harmonic transition-state theory on rev-vdW-DF2 predicts that O3* → O2* + O* on Ru(10-15) at a DMPD precoverage of 1.2 nm⁻² (1.69 nm² cell, dmpd: 2,4-dimethylpentadienyl) (remark: this method missed its lab check on clean surfaces' barriers; no saddle was found on the path) has a log10 of the probability of reaction per impinging gas molecule at 300 °C, provided the layer does not block it of 0.0. harmonic transition-state theory on rev-vdW-DF2 predicts that the reaction Rh(MeCp)(chd)* → Rh(cyclo[C(CH2)CHCHCHCH])(chd)* + H* on Rh(111) precovered with 1.3 (MeCp) per nm² (1.57 nm² cell, chd: 1,3-cyclohexadiene) (remark: this method missed its lab check on clean surfaces' barriers; any barrier to entering the layer is left out; may be too fast, as any rise to the separated fragments isn't counted) has a log10 of the probability of reaction per impinging gas molecule at 300 °C, provided the layer does not block it of 0.0. harmonic transition-state theory on r2SCAN+rVV10//rev-vdW-DF2 gives the reaction Ir(EtCp)(CO)2* → Ir(CO)2* + (EtCp)* on Ir(111) precovered with 5.6 NH per nm² (1.61 nm² cell) (remark: the same calculation in rev-vdW-DF2 missed its lab check on clean surfaces' barriers; the layer has a lower arrangement that the search missed; the barrier may be too high, as the path starts above the reactants' lowest state; the layer rearranges into a higher form than its reference, and a lower one may exist; the search may have missed a lower arrangement of the layer; no saddle, and the path may rise further; may be too fast, as any rise to the separated fragments isn't counted) a log10 of the probability of reaction per impinging gas molecule at 300 °C, provided the layer does not block it of 0.0. harmonic transition-state theory on r2SCAN+rVV10//rev-vdW-DF2 gives the surface reaction H2O(ad) → OH(ad) + H(ad) on ethylbenzene-modified Mo(110) (1.7 molecules nm⁻²) (1.75 nm² cell, PhEt: ethylbenzene) (remark: the same calculation in rev-vdW-DF2 missed its lab check on clean surfaces' barriers; the search may have missed a lower arrangement of the layer; any barrier to entering the layer is left out) a log10 of the probability of reaction per impinging gas molecule at 300 °C, provided the layer does not block it of -0.4. harmonic transition-state theory on optB88-vdW//rev-vdW-DF2 gives the reaction Cu(hfac)(cod)* → Cu(CF3C(O)CC(CF3)O)(cod)* + H* on Al-terminated θ-CuAl2(001) precovered with 3.8 C2H5 per nm² (1.83 nm² cell, cod: 1,5-cyclooctadiene, hfac: hexafluoroacetylacetonate) (remark: the same calculation in rev-vdW-DF2 missed its lab check on clean surfaces' barriers; the surface itself rearranges; the layer rearranges into a higher form than its reference, and a lower one may exist; may be too fast, as any rise to the separated fragments isn't counted) a log10 of the probability of reaction per impinging gas molecule at 300 °C, provided the layer does not block it of -3.5.